Relaxed structures from a DFT study of Cu on In's site at the In core of the 90° Shockley partial in InP (F-43m)

They can include metastable forms and reference structures, such as a clean host or a free molecule. Learned potentials proposed many of the starting structures, and made any amorphous part.

The defect in the dipole's cell (CuIn287P288, charge +2), relaxed in r2SCAN:
576
Lattice="20.4103 -20.5032 0.021 22.9027 20.5032 -0.0398 0 0 16.707" pbc="T T T"
P 11.419 -10.682 0.019
P 21.135 -7.263 0.002
P 28.304 -7.258 0.001
In 8.972 -6.383 0.011
In 23.543 -6.397 -0.001
In 30.703 -6.421 0.023
P 30.781 -3.858 0.007
P 37.7 -3.924 -0.005
P 8.904 -3.803 0.009
P 23.686 -3.838 -0.006
In 3.987 -2.995 0.003
P 3.63 -0.441 0.02
Cu 15.076 0.714 0.029
P 14.923 2.936 -0.01
P 36.885 2.934 -0.013
P 7.976 3.025 -0.009
P 22.043 2.981 -0.015
In 17.276 3.863 -0.004
In 24.464 3.858 -0.016
In 10.309 3.979 -0.008
P 17.417 6.415 0.004
P 24.589 6.415 -0.009
P 31.88 6.35 0.035
In 34.305 7.237 -0.011
In 12.688 7.289 -0.01
In 19.813 7.264 -0.005
In 27.011 7.259 -0.004
P 12.657 9.82 -0.007
P 19.837 9.82 0.001
P 27.055 9.825 -0.01
In 15.055 10.647 0.035
In 22.234 10.685 -0.012
In 29.475 10.677 0.003
P 22.191 13.247 -0.02
P 29.457 13.25 -0.019
In 17.4 14.033 -0.006
In 24.595 14.098 -0.026
In 8.377 0.499 0.058
In 31.86 3.771 0.108
P 15.011 13.191 0.088
In 33.185 -3.083 0.286
P 33.934 -0.613 0.898
P 36.009 -0.627 1.735
P 15.592 -0.339 1.929
In 12.679 -6.351 2.048
P 12.771 -3.772 1.983
In 15.269 -2.868 2.043
P 30.039 -0.496 2.003
P 22.902 -0.428 2.047
In 18.058 0.416 2.047
In 25.351 0.442 1.987
In 40.874 0.448 2.018
In 11.783 0.669 1.986
In 13.891 3.943 2.044
P 20.851 16.644 2.05
In 23.237 17.509 2.039
P 22.883 20.06 2.007
P 17.641 -17.509 2.079
In 20.049 -16.648 2.081
P 19.92 -14.096 2.086
P 27.092 -14.043 2.071
In 15.031 -13.273 2.094
In 22.322 -13.238 2.085
P 15.038 -10.694 2.092
P 22.288 -10.684 2.085
P 29.452 -10.652 2.085
In 31.865 -9.877 2.095
In 10.211 -9.79 2.111
In 17.463 -9.824 2.093
In 24.684 -9.816 2.087
P 17.514 -7.256 2.095
P 24.719 -7.264 2.085
P 31.847 -7.345 2.095
P 10.232 -7.2 2.101
In 19.941 -6.402 2.09
In 27.117 -6.415 2.084
P 27.221 -3.86 2.074
P 5.247 -3.82 2.101
P 20.085 -3.843 2.092
In 36.517 -3.139 2.098
In 22.509 -2.971 2.077
In 29.617 -3.036 2.091
In 7.667 -2.931 2.125
In 4.845 0.44 2.105
P 4.416 2.977 2.065
P 18.458 2.965 2.067
P 25.689 2.987 2.057
P 11.458 3.143 2.088
In 35.545 3.712 2.074
In 20.858 3.84 2.07
In 28.147 3.816 2.068
In 6.76 3.924 2.061
P 35.509 6.309 2.064
P 20.99 6.399 2.082
P 28.234 6.384 2.077
P 13.849 6.476 2.091
In 30.669 7.223 2.127
In 9.063 7.321 2.054
In 16.256 7.275 2.092
In 23.392 7.271 2.079
P 16.25 9.817 2.116
P 23.435 9.833 2.078
P 30.702 9.807 2.091
In 18.644 10.666 2.09
In 25.845 10.689 2.077
P 18.593 13.218 2.09
P 25.82 13.256 2.066
In 20.979 14.086 2.071
In 28.236 14.114 2.072
In 34.229 -6.528 2.224
P 7.326 -0.371 2.197
P 33.031 2.88 2.246
P 34.167 -3.992 2.41
In 32.344 0.414 2.645
P 39.582 -0.437 4.035
In 28.811 0.425 4.035
In 37.095 0.426 3.981
In 11.612 -2.984 4.12
P 12.41 -0.516 4.089
P 3.568 -0.45 4.125
P 26.42 -0.439 4.124
In 1.153 0.434 4.123
In 21.705 0.434 4.143
P 36.858 2.968 4.142
In 24.479 3.847 4.146
In 39.297 3.837 4.121
P 10.26 6.523 4.141
P 24.448 16.645 4.132
In 19.645 17.526 4.125
P 21.239 -17.521 4.171
In 23.629 -16.654 4.174
P 16.281 -14.107 4.176
P 23.512 -14.104 4.174
In 18.7 -13.247 4.173
In 25.897 -13.234 4.176
P 11.423 -10.695 4.19
P 18.678 -10.687 4.174
P 25.855 -10.689 4.176
In 13.838 -9.789 4.177
In 21.091 -9.829 4.174
In 28.246 -9.849 4.176
P 21.137 -7.272 4.173
P 28.247 -7.314 4.177
P 13.867 -7.204 4.168
In 30.66 -6.581 4.188
In 16.31 -6.356 4.173
In 23.542 -6.402 4.172
In 9.024 -6.282 4.191
P 30.639 -4.061 4.165
P 37.71 -3.9 4.198
P 16.412 -3.786 4.169
P 23.677 -3.846 4.164
P 9.049 -3.666 4.195
In 3.945 -2.998 4.172
In 18.882 -2.963 4.172
In 26.082 -2.986 4.16
P 19.246 -0.419 4.166
In 14.811 0.442 4.195
P 29.345 2.942 4.178
P 14.942 3.002 4.157
P 22.055 2.981 4.152
P 7.891 3.108 4.153
In 17.34 3.848 4.165
In 10.255 4.001 4.197
P 31.875 6.341 4.238
P 17.412 6.402 4.183
P 24.602 6.41 4.159
In 34.308 7.22 4.159
In 12.669 7.307 4.175
In 19.809 7.255 4.171
In 27.023 7.266 4.161
P 12.647 9.841 4.177
P 19.831 9.81 4.175
P 27.073 9.837 4.16
In 15.059 10.627 4.212
In 22.227 10.676 4.167
In 29.495 10.707 4.171
P 22.18 13.235 4.158
P 29.504 13.293 4.155
In 17.4 14.048 4.184
In 24.581 14.087 4.151
In 31.843 3.762 4.329
P 15.031 13.163 4.264
In 8.392 0.596 4.37
In 32.924 -3.117 4.488
P 32.244 -0.631 5.126
In 10.844 0.599 5.737
P 30.163 -0.628 5.946
P 36.133 -0.5 6.129
In 40.823 0.431 6.13
P 20.09 -3.843 6.249
In 29.579 -3.122 6.238
P 6.987 -0.45 6.25
P 22.888 -0.429 6.237
In 25.311 0.456 6.233
P 11.449 3.047 6.207
P 25.667 2.998 6.247
In 20.893 3.84 6.249
In 28.111 3.844 6.238
In 13.837 3.892 6.247
P 13.84 6.436 6.249
P 35.56 6.396 6.249
In 9.058 7.317 6.236
In 23.401 7.262 6.249
In 25.842 10.669 6.248
P 25.801 13.231 6.238
In 20.975 14.091 6.243
In 28.214 14.081 6.235
P 20.838 16.651 6.218
In 23.224 17.515 6.215
P 22.858 20.067 6.16
P 17.608 -17.52 6.254
In 20.022 -16.659 6.257
P 19.907 -14.104 6.265
P 27.085 -14.055 6.276
In 15.075 -13.23 6.268
In 22.311 -13.246 6.264
P 15.056 -10.662 6.263
P 22.279 -10.691 6.266
P 29.45 -10.651 6.267
In 31.859 -9.859 6.288
In 10.215 -9.796 6.276
In 17.48 -9.812 6.26
In 24.675 -9.824 6.264
P 17.524 -7.25 6.25
P 24.706 -7.274 6.264
P 31.847 -7.323 6.299
P 10.233 -7.206 6.272
In 19.949 -6.4 6.258
In 27.106 -6.442 6.27
In 12.673 -6.332 6.278
P 5.199 -3.864 6.251
P 27.185 -3.891 6.262
P 12.742 -3.743 6.299
In 22.515 -2.972 6.252
In 36.512 -3.047 6.271
In 7.602 -2.948 6.253
In 15.252 -2.927 6.295
In 4.622 0.43 6.257
In 18.126 0.43 6.309
P 4.383 2.983 6.25
P 18.487 2.975 6.26
In 35.642 3.836 6.273
In 6.742 3.906 6.25
P 20.997 6.4 6.258
P 28.223 6.404 6.257
In 30.656 7.247 6.302
In 16.242 7.259 6.273
P 16.245 9.805 6.299
P 23.432 9.822 6.253
P 30.698 9.822 6.265
In 18.64 10.652 6.264
P 18.596 13.203 6.263
In 34.241 -6.519 6.366
P 15.665 -0.388 6.427
P 33.22 2.937 6.426
P 34.194 -3.977 6.482
In 33.847 0.462 6.815
P 10.538 -0.455 8.073
P 26.609 -0.427 8.25
In 29.104 0.435 8.186
In 37.371 0.401 8.165
In 23.61 -16.648 8.35
In 25.893 -13.196 8.35
P 13.892 -7.233 8.348
P 37.699 -3.925 8.349
P 8.857 -3.842 8.342
P 16.474 -3.848 8.347
P 23.684 -3.833 8.344
In 3.954 -3.011 8.341
In 26.091 -2.956 8.341
In 11.271 -2.93 8.279
P 39.766 -0.452 8.274
In 1.084 0.426 8.328
In 8.164 0.43 8.302
In 21.742 0.438 8.335
P 36.885 2.932 8.342
P 7.943 2.991 8.307
P 22.06 2.985 8.346
P 29.378 2.974 8.307
P 15.008 3.108 8.345
In 39.299 3.848 8.321
In 10.286 3.944 8.269
In 17.391 3.904 8.35
In 24.478 3.859 8.34
P 24.592 6.414 8.346
P 10.257 6.474 8.307
In 34.305 7.234 8.341
In 12.663 7.281 8.328
In 19.834 7.281 8.348
In 27.013 7.253 8.35
P 12.651 9.814 8.341
P 27.05 9.815 8.343
In 22.236 10.686 8.341
P 22.18 13.244 8.334
P 29.439 13.227 8.33
In 17.398 14.031 8.347
In 24.582 14.088 8.325
P 24.449 16.647 8.306
In 19.646 17.494 8.317
P 21.222 -17.523 8.35
P 16.285 -14.097 8.36
P 23.514 -14.095 8.356
In 18.702 -13.239 8.356
P 11.419 -10.684 8.37
P 18.676 -10.678 8.354
P 25.876 -10.651 8.355
In 13.842 -9.809 8.359
In 21.089 -9.821 8.354
In 28.277 -9.808 8.358
P 21.134 -7.261 8.352
P 28.303 -7.257 8.359
In 8.95 -6.406 8.357
In 16.336 -6.404 8.352
In 23.542 -6.394 8.352
In 30.703 -6.421 8.376
P 30.782 -3.857 8.361
In 18.924 -2.992 8.352
P 3.505 -0.469 8.355
P 19.331 -0.454 8.361
P 31.88 6.35 8.387
P 17.44 6.445 8.36
P 19.84 9.831 8.356
In 15.049 10.642 8.385
In 29.469 10.66 8.355
P 15.01 13.187 8.441
In 14.56 0.599 8.546
In 31.859 3.77 8.461
In 33.187 -3.083 8.64
P 33.937 -0.612 9.251
In 12.047 0.659 9.779
P 36.012 -0.628 10.091
P 12.735 -3.695 10.321
In 25.368 0.445 10.345
P 11.459 3.086 10.335
P 17.636 -17.511 10.44
In 20.042 -16.648 10.445
P 19.917 -14.096 10.444
P 27.092 -14.061 10.428
In 15.03 -13.276 10.449
In 22.318 -13.236 10.443
P 15.039 -10.696 10.448
P 22.287 -10.683 10.441
P 29.453 -10.676 10.44
In 31.861 -9.882 10.443
In 17.465 -9.83 10.446
In 24.682 -9.814 10.443
P 24.718 -7.262 10.439
P 31.845 -7.349 10.447
P 10.237 -7.198 10.442
In 19.944 -6.409 10.445
In 27.116 -6.413 10.44
In 12.669 -6.295 10.401
P 5.206 -3.854 10.445
P 27.22 -3.857 10.428
P 20.094 -3.849 10.449
In 15.279 -2.953 10.421
In 22.517 -2.969 10.433
In 29.617 -3.036 10.444
P 7.131 -0.477 10.437
P 30.035 -0.495 10.354
P 22.924 -0.428 10.414
In 4.676 0.43 10.415
In 40.867 0.445 10.393
P 4.402 2.979 10.415
P 18.49 2.979 10.444
P 25.694 2.99 10.418
In 35.544 3.711 10.429
In 20.89 3.848 10.441
In 28.152 3.817 10.425
In 6.755 3.907 10.351
In 13.827 3.988 10.402
P 35.508 6.308 10.418
P 20.997 6.405 10.439
P 28.236 6.385 10.433
P 13.848 6.509 10.434
In 9.073 7.291 10.397
In 16.261 7.283 10.449
In 23.398 7.27 10.436
P 23.431 9.83 10.432
P 30.705 9.807 10.445
In 18.644 10.67 10.446
In 25.841 10.678 10.43
P 18.591 13.221 10.446
P 25.802 13.241 10.418
In 20.977 14.086 10.427
In 28.216 14.084 10.42
P 20.847 16.643 10.407
In 23.232 17.507 10.397
P 22.875 20.059 10.403
In 10.216 -9.789 10.462
P 17.518 -7.264 10.452
In 36.517 -3.141 10.453
In 7.636 -3.027 10.465
P 15.84 -0.451 10.486
In 18.236 0.426 10.477
In 30.672 7.224 10.481
P 16.25 9.823 10.469
In 34.228 -6.531 10.576
P 33.03 2.88 10.599
P 34.167 -3.995 10.763
In 32.343 0.413 10.996
P 12.068 -0.354 12.282
In 37.092 0.425 12.34
P 39.579 -0.439 12.406
In 28.815 0.426 12.391
In 10.359 3.933 12.432
P 21.25 -17.522 12.531
In 23.639 -16.653 12.534
P 16.28 -14.109 12.531
P 23.514 -14.106 12.533
In 18.698 -13.247 12.53
In 25.899 -13.238 12.526
P 11.422 -10.692 12.545
P 18.678 -10.689 12.531
P 25.857 -10.694 12.529
In 28.252 -9.86 12.528
In 13.834 -9.78 12.524
In 21.089 -9.83 12.53
P 21.138 -7.273 12.529
P 28.248 -7.323 12.529
P 13.865 -7.192 12.506
In 30.66 -6.584 12.541
In 16.317 -6.372 12.537
In 23.541 -6.4 12.526
In 9.027 -6.306 12.534
P 30.638 -4.064 12.517
P 16.427 -3.811 12.547
P 23.679 -3.846 12.521
P 9.059 -3.691 12.52
In 3.953 -3.008 12.529
In 18.893 -2.972 12.529
In 26.083 -2.983 12.515
In 11.603 -2.892 12.483
P 3.602 -0.451 12.545
P 26.426 -0.437 12.486
In 1.169 0.433 12.515
In 21.758 0.433 12.531
In 7.883 0.662 12.505
P 29.348 2.944 12.536
P 14.897 2.992 12.484
P 22.062 2.983 12.527
P 36.856 2.968 12.498
P 7.941 3.142 12.493
In 17.308 3.832 12.526
In 24.484 3.85 12.51
In 39.295 3.835 12.48
P 17.404 6.393 12.535
P 24.604 6.412 12.518
P 10.266 6.466 12.49
In 19.803 7.25 12.526
In 34.308 7.223 12.513
In 12.662 7.31 12.522
In 27.025 7.267 12.518
P 12.641 9.842 12.529
P 19.83 9.807 12.529
P 27.073 9.837 12.515
In 22.226 10.674 12.522
In 29.495 10.704 12.524
P 22.181 13.234 12.514
P 29.502 13.29 12.504
In 17.399 14.047 12.54
In 24.582 14.086 12.506
P 24.453 16.646 12.49
In 19.645 17.525 12.484
P 37.71 -3.901 12.555
P 19.322 -0.437 12.593
In 14.657 0.418 12.55
P 31.876 6.343 12.594
In 15.055 10.625 12.564
P 15.029 13.162 12.617
In 31.844 3.764 12.683
In 32.924 -3.119 12.841
P 32.244 -0.632 13.477
P 30.165 -0.63 14.301
P 36.125 -0.502 14.484
In 40.833 0.434 14.494
In 11.601 0.709 14.486
P 22.874 20.068 14.541
P 17.617 -17.518 14.61
In 20.032 -16.66 14.615
P 19.908 -14.105 14.621
P 27.102 -14.053 14.625
In 15.072 -13.228 14.619
In 22.311 -13.246 14.621
P 15.054 -10.661 14.608
P 22.279 -10.692 14.621
P 29.458 -10.67 14.617
In 31.862 -9.86 14.646
In 10.217 -9.792 14.633
In 17.479 -9.815 14.618
In 24.674 -9.824 14.614
P 17.527 -7.256 14.614
P 24.706 -7.274 14.617
P 10.237 -7.199 14.627
In 19.951 -6.403 14.615
In 27.106 -6.444 14.619
In 12.677 -6.322 14.615
P 27.185 -3.893 14.615
P 5.235 -3.839 14.61
P 20.095 -3.85 14.61
P 12.759 -3.73 14.62
In 29.579 -3.123 14.591
In 7.667 -3.009 14.589
In 22.517 -2.976 14.611
In 36.51 -3.048 14.626
P 22.912 -0.436 14.623
In 4.76 0.432 14.636
In 18.014 0.414 14.638
In 25.325 0.457 14.602
P 4.431 2.979 14.599
P 18.441 2.961 14.622
P 25.672 2.999 14.608
P 11.473 3.182 14.585
In 20.85 3.831 14.608
In 28.115 3.847 14.596
In 35.64 3.838 14.628
In 6.779 3.917 14.636
In 13.925 3.936 14.626
P 20.987 6.393 14.612
P 28.225 6.407 14.614
P 35.558 6.397 14.603
P 13.849 6.47 14.6
In 9.083 7.296 14.587
In 16.254 7.277 14.627
In 23.393 7.261 14.604
P 23.434 9.824 14.607
P 30.699 9.828 14.621
In 18.646 10.658 14.618
In 25.845 10.677 14.603
P 18.601 13.207 14.618
P 25.815 13.244 14.592
In 20.98 14.095 14.599
In 28.23 14.093 14.589
P 20.847 16.654 14.574
In 23.235 17.517 14.575
P 31.846 -7.325 14.653
In 34.24 -6.52 14.721
In 15.267 -2.864 14.651
P 7.257 -0.439 14.661
In 30.657 7.252 14.658
P 16.25 9.818 14.652
P 34.192 -3.979 14.836
P 15.521 -0.329 14.801
P 33.219 2.937 14.781
In 33.843 0.462 15.169
In 29.109 0.433 16.543
In 37.366 0.402 16.515
P 39.757 -0.454 16.623
P 10.865 -0.431 16.614
P 26.618 -0.431 16.614
P 21.25 -17.522 16.698
In 23.64 -16.654 16.709
P 16.284 -14.095 16.711
P 23.523 -14.1 16.704
In 18.701 -13.237 16.711
In 25.898 -13.192 16.702
P 18.675 -10.678 16.71
P 25.879 -10.649 16.702
In 13.844 -9.812 16.705
In 21.088 -9.821 16.708
In 28.28 -9.807 16.702
P 13.895 -7.239 16.684
In 16.332 -6.385 16.704
P 16.465 -3.831 16.7
In 11.363 -3.01 16.663
In 18.912 -2.982 16.7
In 26.092 -2.959 16.695
P 19.273 -0.443 16.689
In 1.168 0.431 16.676
In 21.693 0.435 16.683
P 29.381 2.973 16.662
In 39.299 3.85 16.672
P 10.276 6.498 16.683
P 24.477 16.661 16.66
In 19.647 17.494 16.669
